DFT results

According to r2SCAN meta-GGA, an O atom (bonded to 2 In and 1 Ga at 1.84 to 2.10 Å) in a-InGaZnO4 (low density, 4.75 g/cc) (quenched, defect-free, sample ID 8) (remark: such values missed their lab check; a learned potential made the glass) has a C_Q(¹⁷O) of 4.07 MHz and a η (EFG) of 0.53.